With r2SCAN on HSE06 geometries, we obtain for the Si_Hf–Vac_O pair in HfSiO4 (space group I41/amd) (charge -1, spin 1/2, about C1 symmetry, nucleus: O with 2 Si at 1.65 to 1.75 Å and 1 Hf at 2.35 Å, 1.75 Å from the atom with the most spin) a ¹⁷O quadrupolar coupling constant C_Q of -4.86 MHz and a Voronoi atomic spin population ρ of 0.050 electrons.
Calculations on Al on Zr's site next to Ge on Zr's site in monoclinic ZrO2 (space group P21/c) (charge 0, spin 1/2, about C1 symmetry, nucleus: O with 4 Zr at 2.13 to 2.29 Å, 2.83 Å from the atom with the most spin) with r2SCAN on HSE06 geometries (remark: a lower, rearranged state exists) yield a ¹⁷O quadrupolar coupling constant C_Q of 0.64 MHz and a Voronoi atomic spin population ρ of 0.015 electrons.
With r2SCAN on HSE06 geometries, we obtain for the Ti_Ga defect in β-Ga2O3 (space group C2/m) (charge 0, spin 1/2, on the Ga site with 6 O at a mean 2.00 Å, about Cs symmetry, nucleus: O with 2 Ga at 1.82 to 1.93 Å and 1 Ti at 2.01 Å, 2.01 Å from the atom with the most spin, mean of 2 alike) a ¹⁷O quadrupolar coupling constant C_Q of -3.77 MHz and a Voronoi atomic spin population ρ of 0.019 electrons.
Calculations on the Al_Ge–Hf_Ge pair in alpha-quartz GeO2 (space group P3121) (charge 0, spin 1/2, about C1 symmetry, nucleus: O with 1 Ge at 1.74 Å and 1 Al at 1.75 Å, 2.46 Å from the atom with the most spin) with DFT-HSE06 (remark: HSE06, which gave the structure, may spread the hole too far; the sign means little, as η is near 1) yield a ¹⁷O quadrupolar coupling constant C_Q of 4.50 MHz and a quadrupolar asymmetry parameter η_Q of 0.98.
Calculations on the Os_Hf defect in monoclinic HfO2 (space group P21/c) (charge +3, spin 1/2, about C1 symmetry, nucleus: O with 1 Os at 1.96 Å and 2 Hf at 2.14 to 2.16 Å, 1.96 Å from the atom with the most spin) with r2SCAN on HSE06 geometries yield a ¹⁷O quadrupolar coupling constant C_Q of -6.57 MHz and a Voronoi atomic spin population ρ of 0.026 electrons.
With r2SCAN on HSE06 geometries, we obtain for the Mn_Ti defect in antiferrodistortive TiSrO3 (charge -1, spin 2, about C1 symmetry, nucleus: O with 1 Ti at 1.88 Å, 1 Mn at 1.98 Å and 4 Sr at 2.67 to 2.83 Å, 1.98 Å from the atom with the most spin) (remark: some of the distortion may be the host's own) a ¹⁷O quadrupolar coupling constant C_Q of -2.23 MHz and a Voronoi atomic spin population ρ of 0.024 electrons.
With r2SCAN on HSE06 geometries, we obtain for the C_O–Ti_Hf pair in ZrHfO4 (space group Pc) (polar orthorhombic phase, Hf and Zr in alternate (001) planes, charge -1, spin 1/2, on the O site with 2 Hf and 1 Zr at a mean 2.11 Å, about C1 symmetry, nucleus: O with 2 Hf at 2.04 to 2.15 Å and 1 Zr at 2.15 Å, 2.72 Å from the atom with the most spin) (remark: this charge is never the stable one) a ¹⁷O quadrupolar coupling constant C_Q of 1.49 MHz and a Voronoi atomic spin population ρ of 0.043 electrons.
Calculations on the Y_Al–Y_Al pair in alpha-Al2O3 (charge -1, spin 1/2, about C1 symmetry, nucleus: O with 2 Al at 1.79 to 1.94 Å and 2 Y at 2.08 to 2.18 Å, 2.08 Å from the atom with the most spin) with r2SCAN on HSE06 geometries yield a ¹⁷O quadrupolar coupling constant C_Q of -4.32 MHz and a Voronoi atomic spin population ρ of 0.062 electrons.
With r2SCAN on HSE06 geometries, we obtain for the Ca_Y–Hf_Y pair in cubic Y2O3 (charge +1, spin 1/2, on the Y site with 6 O at a mean 2.28 Å and the Y site with 6 O at a mean 2.28 Å, about C1 symmetry, nucleus: O with 3 Y at 2.24 to 2.29 Å and 1 Ca at 2.35 Å, 2.95 Å from the atom with the most spin) a ¹⁷O quadrupolar coupling constant C_Q of 0.99 MHz and a Voronoi atomic spin population ρ of 0.041 electrons.
With r2SCAN on HSE06 geometries, we obtain for the Ge_Si–K_i pair in low quartz (SiO2) (charge 0, spin 1/2, about C1 symmetry, nucleus: O with 1 Si at 1.59 Å and 1 Ge at 1.84 Å, 1.84 Å from the atom with the most spin) (remark: this charge is never the stable one) a ¹⁷O quadrupolar coupling constant C_Q of -4.12 MHz and a Voronoi atomic spin population ρ of 0.172 electrons.
Calculations on the S_O defect in rocksalt MgO (charge +3, spin 1/2, about C1 symmetry, nucleus: O with 6 Mg at 2.08 to 2.17 Å, 3.35 Å from the atom with the most spin) with PBEsol on HSE06 geometries (remark: this charge is never the stable one; the sign means little, as η is near 1) yield a ¹⁷O quadrupolar coupling constant C_Q of 0.86 MHz.
Calculations on the Al_Ti–F_O pair in rutile (TiO2) (charge +1, spin 1/2, about C1 symmetry, nucleus: O with 2 Ti at 1.90 to 1.99 Å and 1 Al at 1.92 Å, 2.67 Å from the atom with the most spin) with DD-PBE0 on HSE06 geometries (remark: the sign means little, as η is near 1) yield a ¹⁷O quadrupolar coupling constant C_Q of 1.71 MHz.